Calculated properties

Task: estimate the HSE06 with spin-orbit coupling result for monoclinic CsBi(CO$_{3}$)$_{2}$ (P2$_{1}$, no. 4).
Answer: HSE06+SOC band gap 4.46 eV, spin splitting at the top of the valence band with the HSE06 hybrid functional 1 meV, linear spin-splitting coefficient at the valence band maximum (HSE06) 0.04 eV Å, relative weight of the Rashba component in the HSE06 valence-band-edge spin texture 0.00 %, HSE06 spin splitting at the conduction band minimum 550 meV and HSE06 linear spin-splitting constant α$_{CBM}$ 1.83 eV Å

Q: What does HSE06 with spin-orbit coupling give for cubic LiTiPtGa (F-43m, no. 216)?
A: The HSE06+SOC band gap is 1.75 eV, the spin splitting at the top of the valence band with the HSE06 hybrid functional is 41 meV, the linear spin-splitting coefficient at the valence band maximum (HSE06) is 0.17 eV Å, the relative weight of the Rashba component in the HSE06 valence-band-edge spin texture is 0.00 %, the HSE06 spin splitting at the conduction band minimum is 122 meV and the valley splitting Δ$_{v}$ of the valence band edge at the HSE06 level is 0.000 meV.

Task: estimate the HSE06 with spin-orbit coupling result for triclinic PbAl$_{6}$P$_{6}$Se$_{2}$S$_{24}$ (P1, no. 1).
Answer: HSE06+SOC band gap 1.89 eV, spin splitting at the top of the valence band with the HSE06 hybrid functional 20 meV, linear spin-splitting coefficient at the valence band maximum (HSE06) 0.35 eV Å, relative weight of the Rashba component in the HSE06 valence-band-edge spin texture 15 %, uniaxial share of the spin texture around the valence band maximum, calculated with HSE06 96 % and overall weight of one spin axis in the VB-edge spin texture with the HSE06 hybrid functional 95 %

Q: What does HSE06 with spin-orbit coupling give for Ca6BiS2ClF10 (I4mm)?
A: The HSE06+SOC band gap is 0.59 eV, the spin splitting at the top of the valence band with the HSE06 hybrid functional is 109 meV, the linear spin-splitting coefficient at the valence band maximum (HSE06) is 2.91 eV Å, the relative weight of the Rashba component in the HSE06 valence-band-edge spin texture is 91 %, the uniaxial share of the spin texture around the valence band maximum, calculated with HSE06 is 79 % and the overall weight of one spin axis in the VB-edge spin texture with the HSE06 hybrid functional is 50 %.

Task: estimate the HSE06 with spin-orbit coupling result for CaWON2 (P32).
Answer: HSE06+SOC band gap 2.09 eV, spin splitting at the top of the valence band with the HSE06 hybrid functional 0.000 meV, linear spin-splitting coefficient at the valence band maximum (HSE06) 0.06 eV Å, relative weight of the Rashba component in the HSE06 valence-band-edge spin texture 3 %, uniaxial share of the spin texture around the valence band maximum, calculated with HSE06 50 % and overall weight of one spin axis in the VB-edge spin texture with the HSE06 hybrid functional 50 %

Task: estimate the HSE06 with spin-orbit coupling result for orthorhombic Bi$_{2}$SiO$_{5}$ (Cmc2$_{1}$, no. 36).
Answer: HSE06+SOC band gap 3.73 eV, spin splitting at the top of the valence band with the HSE06 hybrid functional 0.000 meV, linear spin-splitting coefficient at the valence band maximum (HSE06) 0.10 eV Å, relative weight of the Rashba component in the HSE06 valence-band-edge spin texture 83 %, uniaxial share of the spin texture around the valence band maximum, calculated with HSE06 87 % and overall weight of one spin axis in the VB-edge spin texture with the HSE06 hybrid functional 87 %

Task: estimate the HSE06 with spin-orbit coupling result for TlBiO2 (Pm).
Answer: HSE06+SOC band gap 1.87 eV, spin splitting at the top of the valence band with the HSE06 hybrid functional 78 meV, linear spin-splitting coefficient at the valence band maximum (HSE06) 0.70 eV Å, relative weight of the Rashba component in the HSE06 valence-band-edge spin texture 48 %, uniaxial share of the spin texture around the valence band maximum, calculated with HSE06 67 % and overall weight of one spin axis in the VB-edge spin texture with the HSE06 hybrid functional 65 %

Q: What does HSE06 with spin-orbit coupling give for Pb2SnC6N3H24I7Br2 (P1)?
A: The HSE06+SOC band gap is 1.28 eV, the spin splitting at the top of the valence band with the HSE06 hybrid functional is 30 meV, the linear spin-splitting coefficient at the valence band maximum (HSE06) is 0.78 eV Å, the relative weight of the Rashba component in the HSE06 valence-band-edge spin texture is 60 %, the uniaxial share of the spin texture around the valence band maximum, calculated with HSE06 is 85 % and the overall weight of one spin axis in the VB-edge spin texture with the HSE06 hybrid functional is 85 %.